First-principles data

DD-r²SCAN gives As on B's site in cubic BAs [F-43m] (net spin 0 μB at charge +2 and 1 μB at charge +1) (remark: such values missed their lab check) a classical (Franck-Condon) emission energy for radiative electron capture at charge +2 of 1.01 eV, a vertical optical ionization energy, electron to the conduction band, initial charge state +1 of 1.16 eV, a vertical photoluminescence energy for hole capture at charge +1 of 0.72 eV and a vertical excitation energy from the VBM to the defect level, initial charge state +2 of 0.87 eV. ωB97M-V//ωB97X-D3(BJ) gives the gas-phase oxidative addition of Si$_{2}$H$_{6}$ to Ru(CH$_{2}$CHCH$_{2}$)$_{2}$ to form Ru(CH$_{2}$CHCH$_{2}$)$_{2}$(SiH$_{3}$)$_{2}$ an Eckart tunnelling correction κ for the highest-energy TS at 100 °C of 1, an Eckart tunnelling correction κ for the highest-energy TS at 200 °C of 1, an Eckart tunnelling correction κ for the highest-energy TS at 300 °C of 1 and an Eckart tunnelling correction κ for the highest-energy TS at 400 °C of 1. transition-state theory with Eckart tunneling on PW6B95-D3(BJ)//ωB97X-D3(BJ) gives the gas-phase insertion NiCl2 + SiF2 → Ni(SiClF2)Cl (remark: the same calculation in ωB97M-V missed its lab check on rates; in ωB97M-V at 300 °C it's limited by collisions, so only an upper bound; needs a change of spin, so may be far slower; overstated, as the saddle lies below the reactants; may be far slower at low pressure) a log10(k$_{∞}$/cm³ molecule⁻¹ s⁻¹) at 100 °C on the triplet surface of -9.5, a log10(k$_{∞}$/cm³ molecule⁻¹ s⁻¹) at 200 °C on the triplet surface of -9.4, a log10(k$_{∞}$/cm³ molecule⁻¹ s⁻¹) at 300 °C on the triplet surface of -9.4 and a log10(k$_{∞}$/cm³ molecule⁻¹ s⁻¹) at 400 °C on the triplet surface of -9.3. PBEsol gives the band of the Hf-O stretch of O bonded to two Ga and Hf (mixed with the Ga-O stretch of O bonded to two Ga and Hf; skeletal bend at Ga bonded to five O; one mode per cell) at the reacting site after the step HfCl4 → HfCl3* + Cl* on clean (010) surface of the β polymorph of Ga$_{2}$O$_{3}$ (computational cell 1.4 nm² in area) (remark: not checked against measurements; other bonds also changed, which the equation doesn't show; the product may have lower forms) an IR intensity per cell with the field normal to the surface of 26 km/mol. HSE06 predicts that the vacancy–Mg complex ($\mathrm{V_{O}}$–$\mathrm{Mg_{Hf}}$) in monoclinic HfO$_{2}$ (3-fold Hf-coordinated O site, mean distance 2.08 Å, total magnetic moment 0 μB for q = +2 and 1 μB for q = +1) (remark: one charge is never the lowest (negative U); such values missed their lab check) has an E$_{rel}$ (q = +1, from the q = +2 geometry) of 3.98 eV. ωB97M-V/SMD//B3LYP-D4 predicts that the aqueous cleavage of the Si-N bond of Si(SiH3)3-NHSiH3 (a cluster model of silicon-rich nitride) by water (3 additional explicit water molecules, pure water, associative mechanism) (remark: this method missed its lab check) has a free energy of the pre-reaction complex with respect to the isolated reactants at 25 °C of 22.3 kJ/mol, a free energy of the adduct intermediate relative to the isolated reactants at 25 °C of 102.3 kJ/mol and a ΔG$_{PC}$ relative to isolated reactants (T = 25 °C) of -0.7 kJ/mol. r²SCAN+rVV10 gives the reaction B(C2H5)3(g) + NH2* → NH(B(C2H5)2)* + C2H6(g) (exchange with a surface group; the two bonds swap partners) at a surface In atom on InN(0001) with co-adsorbed H on surrounding sites (75% H coverage of the top-layer atoms, H bonded to a neighbouring In, lateral cell area 1.30 nm²) (remark: the surface rearranged as it relaxed) a zero-point-energy correction to E$_{a}$ (intermediate as reference) of -0.14 eV, a ZPE correction to the apparent activation barrier, measured from the separated reactants of -0.10 eV, a change in zero-point energy on adsorption, before reaction of 0.05 eV and a ΔZPE of reaction (separated reactants → separated products) of -0.03 eV. ωB97M-V//r²SCAN+rVV10 gives the reaction Cu(tfac)* → Cu vacancy + Cu(tfac)(g) (tfac = trifluoroacetylacetonate) at a top Cu atom (originally bonded to 3 Cl) on CuCl (110) (periodic surface cell, 1.60 nm² in area) (remark: not checked against measurements; the whole slab distorted, so it may not be the real surface) a desorption energy of the volatile etch product of 2.22 eV. HSE06 ΔSCF predicts that an O atom (bonded to 3 Hf at 2.05 to 2.28 Å; 4.0 Å from the defect's centre; 2.8 Å into the amorphous HfO2 from the interface) at an O vacancy with added 2 H (charge 0; at the interface) in a stack of Si(001)–HfO$_{2}$ interface (remark: atoms' shifts narrowly missed their lab check; one small model of the interface) has an O 1s chemical shift from the average binding energy in the bulk-like region of the amorphous HfO$_{2}$ in the absence of the defect of -0.63 eV. r²SCAN molecular dynamics predicts that one impact of a neutral 25 eV Ne atom on Cl-Si(100)(2×1) with one Si-Cl bond on each dimer atom (normal incidence aimed 1.91 Å from one Si and 0.14 Å from another, these lying 1.2 Å and 2.5 Å below the top respectively, slab at 0 K, host's highest atom as depth zero with negative values above it) (remark: one trajectory, not a mean) has a r(projectile–nearest atom) at t = 351.2 fs of 3.59 Å. HSE06 on r²SCAN geometries predicts that an O atom (bonded to 2 Ga and 1 Zn; 2.85 Å from the defect) at an O vacancy (charge +2; the missing O was bonded to 2 Ga and 1 Zn; nearest metals Ga at 1.7 Å, Ga at 2.0 Å, Zn at 2.3 Å, Ga at 2.6 Å and Ga at 2.7 Å) in a-GaZnO (Ga:Zn = 1:1) (remark: such values missed their lab check; a learned potential made the glass) has a NQCC C_Q for ¹⁷O of 5.96 MHz. HSE06 ΔSCF on r²SCAN+rVV10 geometries gives a Cl atom (bonded to Si, and to Zr of the surface; one of 2 alike) of intact adsorbed SiCl4 on hydroxyl-covered monoclinic ZrO$_{2}$($\bar{1}$11) with a bridging OH density of 4.5 × 10¹⁴ cm⁻² (at a coverage of 0.75/nm²) (remark: not checked against measurements; partly dissociated, with a bond stretched by over 18%; a bond of the surface opens) a Cl 2p3/2 binding energy shift relative to Cl bonded to Si in gas-phase SiCl$_{4}$ of -3.44 eV. RPBE//rev-vdW-DF2 gives the surface reaction HCOOH(ads) → HCOO(ads) + H(ads) on Cp-covered Ir(211) (1.6 Cp nm⁻²) (slab area 1.82 × 10⁻¹⁴ cm² per cell) (remark: not checked against measurements) a ΔE of reaction with adsorbates at infinite separation of -1.21 eV. r²SCAN+rVV10 gives the reaction Si-CH3 + H2S → Si-SH + CH4 of one molecule with one Si-CH3 bond in porous low-k organosilicate glass (SiCOH) with two methyl groups per three Si atoms (simulated as Si$_{27}$C$_{18}$O$_{45}$H$_{54}$) (single site chosen for a low-energy transition state: bond length 1.84 Å, Si under attack with 3 O and 1 C neighbors, departing C with 3 H and 1 Si neighbors and angles to the bond of 111°, 111° and 111°) (remark: this method missed its lab check on reaction energies; the glass is a bond-switching model) a final-state energy relative to the free reactant molecule and pristine glass (by-product in the gas phase, negative if exoergic) of -0.70 eV. transition-state theory on HSE06-D3(BJ)//r²SCAN+rVV10 predicts that the ligand transfer F* + SiCl3(CH3) → Cl* + SiFCl2(CH3), which hands Cl to a top Ga atom (originally bonded to 5 F) on GaF$_{3}$(01$\bar{1}$2) at its fivefold site (periodic surface cell, 2.01 nm² in area) (remark: r2SCAN+rVV10 missed its lab check on barriers) has a log10 r (r in s⁻¹ per free site) from the gas phase at 1 Torr, 150 °C of 3.0, a log10 r (r in s⁻¹ per free site) from the gas phase at 1 Torr, 250 °C of 2.4, a log10 r (r in s⁻¹ per free site) from the gas phase at 1 Torr, 350 °C of 2.0, a log10 k$_{ads}$→TS (s⁻¹) at 150 °C, adsorbed state as reactant of 6.7, a log10 k$_{ads}$→TS (s⁻¹) at 250 °C, adsorbed state as reactant of 7.7 and a log10 k$_{ads}$→TS (s⁻¹) at 350 °C, adsorbed state as reactant of 8.4. r²SCAN gives Ti diffusion via vacancies in cubic Al [Fm$\bar{3}$m] (on the Al sublattice, in a pair with one Al vacancy) a Ti magnetic moment in the lowest-energy configuration of 0 μB, a defect relaxation volume in the ground state of -3.6 Å³ and a minimum Ti-Al distance in the ground state of 2.80 Å. optB88-vdW//rev-vdW-DF2 gives AlCl₃ adsorbed on the Al-terminated RuAl(100) surface pre-covered by 5.6 Cl nm⁻² (supercell area of 1.07 nm²) (remark: the same calculation in rev-vdW-DF2 missed its lab check on clean surfaces; the search may have missed a lower arrangement of the layer) an adsorption energy ΔE$_{ads}$ (exothermic negative) of -2.08 eV and a ΔE$_{ads}$ relative to the clean surface (positive = weaker adsorption) of 0.50 eV. r²SCAN ΔSCF on r²SCAN+rVV10 geometries gives a surface Ge atom (bonded to 3 Ge, and to Si of the adsorbate; 0.5 Å below the adsorbate-free surface's top heavy atom; one of 2 alike) beside the adsorbed product of the step Si2Cl6 → SiCl3* + SiCl3* (SiCl3 = trichlorosilyl) on unpassivated germanium (100) in the p(2×2) tilted-dimer structure (at a coverage of 0.78/nm²) (remark: its lab check passed, but had no case like this; a 3p hole stands in for the 3d one; the product may have lower forms) a binding energy E$_{b}$ of the germanium 3d5/2 level with respect to the vacuum level of the surface without adsorbates (calibrated to one measured line) of 33.86 eV, a binding energy offset of the germanium 3d5/2 photoemission peak from the substrate's own peak of 0.06 eV, an initial-state term of ΔE$_{B}$(Ge 3d5/2) relative to the substrate line of -0.05 eV and a final-state (screening) contribution to the Ge 3d5/2 binding energy shift from the substrate line of 0.11 eV. rev-vdW-DF2 on r²SCAN+rVV10 geometries predicts that Br (one atom) on suspended graphene containing a divacancy (remark: barely checked against measurements) has a binding energy at the most stable site (relative to the free atom, positive if bound) of 1.16 eV, a relative energy at the most stable site, ½ Br$_{2}$ reference of 0.08 eV and a change in adsorption energy from the pristine sheet to the deepest site, negative if more strongly bound of -0.30 eV. r²SCAN+rVV10 gives CO$_{2}$/freestanding 1L-MoS$_{2}$ with V_S in the top S plane at a concentration of 1 per 16 sites of that plane (not dissociated, surface concentration 0.72E14 cm-2) a net Bader charge of the adsorbate of -0.02 e and a shift in the local vacuum level above the surface upon adsorption of 0.00 eV. HSE06 (relaxed in HSE06) + transition-state theory with r²SCAN prefactors gives amorphous indium silicon oxide (In:Si = 14:1 in atomic ratio) with interstitial hydrogen (remark: a learned potential made the glass; the activation energy is too high, to judge by measurements on In-Ga-Zn oxides) a SD over samples of the activation energy for defect diffusion (charge +1, 100–400 °C) of 0.12 eV. LAK on r²SCAN geometries predicts that BAs (F-43m) with Zn on 3.12% of the B sites (1.1×10²¹ cm⁻³) (periodic array of neutral dopants, at the undoped r2SCAN lattice, no spin-orbit coupling) (remark: not checked against measurements) has a doping-induced shift of the lowest sublevel of the split valence band edge of -0.982 eV, a spectral weight of the lowest sublevel of the split valence band edge of 14 %, a change in energy with doping of the next-to-lowest level arising from valence band edge splitting of 0.270 eV and a VBM spectral weight (second split component from the bottom) of 83 %. HISS predicts that N on O's site near the interface of amorphous SiO2 on amorphous InGaZnO4 (6.5 Å into the amorphous InGaZnO4 from interface 1, at a site bonded to 1 Ga + 1 In + 1 Zn) (remark: one site in one model; a metastable level in HSE06; the glass itself may hold the carrier; includes a wider rearrangement of the stack; its depth differs with its charge; the same calculation in HSE06 missed its lab check) has a (+2/+1) charge transition level above the a-InGaZnO$_{4}$ VBM of 3.09 eV. r²SCAN on HSE06 geometries gives the H–O complex ($\mathrm{H_{i}}$–$\mathrm{O_{As}}$) in As1 Ga1 (charge +1, spin 1/2, about Cs symmetry, nucleus: O with 1 H at 0.99 Å and 2 Ga at 2.02 to 2.03 Å, part of the defect, 3.24 Å from the atom with the most spin) (remark: this charge is never the stable one; in a test radical the isotropic part was over 25% off the all-electron value) an isotropic hyperfine interaction with the oxygen-17 nucleus of -93.2 MHz and a ¹⁷O dipolar hyperfine coupling T (A∥ = a$_{iso}$ + 2T) of -9.99 MHz. r²SCAN predicts that an O atom (bonded to 3 In; 3.01 Å from the defect) at an O vacancy with one H 2.3 Å away (charge -1; as H on metal; the missing O was bonded to 2 In and 2 Zn; the metals nearest to the vacant site are Zn at 1.6 Å, In at 1.8 Å, Zn at 1.9 Å, In at 2.3 Å and Ga at 3.4 Å) in amorphous InGaZnO4 (cooled at 270 K/ps) (remark: not checked against measurements; a learned potential made the glass; it may ionize in a larger cell; metals trap two of the electrons, and in HSE06 such forms are almost never as stable as charge +1; without the cell's charged background, about 0.2 eV higher per unit of positive charge; with the core hole its sign may differ) has an initial-state O 1s core-level shift (CLS) from the mean O binding energy in the defect-free film of -0.48 eV and an initial-state O 1s core-level shift (CLS) from the same atom's binding energy in the pristine structure of 0.12 eV. r²SCAN molecular dynamics predicts that the recoil ejection of V from the surface of pristine (100) facet of VN (PKA: V with 5 V–N bonds to the surface, depth from topmost atom: 0.33 Å, E$_{PKA}$ = 8.125 eV, direction: outward normal, cell: 0.67 nm², temperature: 0 K, one trajectory) has an atomic-sphere magnetic moment of the V at t = 9.58 fs of 1.82 μB, an atomic-sphere magnetic moment of the V at t = 20.09 fs of 2.45 μB, an atomic-sphere magnetic moment of the V at t = 29.65 fs of 2.68 μB, an atomic-sphere magnetic moment of the V at t = 43.39 fs of 2.94 μB, an atomic-sphere magnetic moment of the V at t = 60.09 fs of 3.18 μB and an atomic-sphere magnetic moment of the V at t = 82.55 fs of 3.36 μB. LAK on r²SCAN geometries predicts that a Ga atom (bonded to 4 O at 1.80 to 1.90 Å) in a-InGaO (In:Ga = 1:5) (undefected host, quenched structure no. 6) (remark: such values missed their lab check; a learned potential made the glass; the sign means little, as η is near 1) has a quadrupole interaction constant C_Q of the ⁷¹Ga nucleus of -19.2 MHz. r²SCAN predicts that interstitial H in amorphous SnO2 (156-atom sample no. 5) (remark: a learned potential made the glass; not checked against measurements; the RPA puts such levels lower in energy; the trap may ionise in a larger cell) has a (+1/-1) charge transition level below the conduction band minimum, between the most stable site of each charge state of -0.80 eV. ωB97X-D3(BJ) predicts that the TS of the gas-phase ligand exchange Sn(CH$_{3}$)$_{4}$ + SiH$_{3}$N(CH$_{3}$)$_{2}$ → Sn(N(CH$_{3}$)$_{2}$)(CH$_{3}$)$_{3}$ + SiH$_{3}$CH$_{3}$ (on the singlet potential energy surface) has a r_Sn–C (breaking bond) of 2.52 Å, a Mayer bond order (MBO) of the Sn–C bond being broken of 0.47, a r_Si–N (breaking bond) of 1.84 Å, a Mayer bond order (MBO) of the Si–N bond being broken of 0.73, an incipient Sn–N bond distance of 2.21 Å and a Mayer bond index for the forming Sn-N bond of 0.43. HISS gives a Si vacancy with added H near the interface of pseudomorphic Si0.75Ge0.25 on Si(001) (d$_{int}$ = 3.4 Å (in Si, from interface #1)) (remark: one site in one model; a nearby site is lower; a lower state of another sort isn't counted; not checked against measurements) an E$_{b}$(H) at constant q = 0 (vs. free H atom, E$_{b}$ > 0 means bound) of 3.38 eV and a H binding energy E$_{b}$ (free-atom reference, positive if bound, E$_{F}$ at Si$_{0.75}$Ge$_{0.25}$ midgap) of 3.38 eV. DD-RSH-CAM gives an Au substitutional on Be ($\mathrm{Au_{Be}}$) in wurtzite BeO a nearest-neighbour distance d$_{NN}$ of Au (neighbour: O), charge +3 of 1.90 Å, an Au displacement from the ideal lattice site, charge state +3 of 0.49 Å, a nearest-neighbour distance d$_{NN}$ of Au (neighbour: O), charge +2 of 1.93 Å, an Au displacement from the ideal lattice site, charge state +2 of 0.30 Å, a nearest-neighbour distance d$_{NN}$ of Au (neighbour: O), charge +1 of 1.95 Å and an Au displacement from the ideal lattice site, charge state +1 of 0.20 Å. r²SCAN predicts that cleavage on the (110) plane of TaN [Fm-3m] (cut between atomic planes 1.55 Å apart, with Ta and N outermost on both sides) (remark: in r2SCAN the structure is unstable, or nearly so, even before it's strained; r2SCAN probably overstates the clean faces' magnetism) has a traction at a rigid opening displacement of 0.15 Å of 23.0 GPa, a traction at a rigid opening displacement of 0.3 Å of 34.5 GPa, a traction at a rigid opening displacement of 0.45 Å of 38.1 GPa, a traction at a rigid opening displacement of 0.49 Å of 38.2 GPa, a traction at a rigid opening displacement of 0.6 Å of 37.3 GPa and a traction at a rigid opening displacement of 0.8 Å of 31.9 GPa.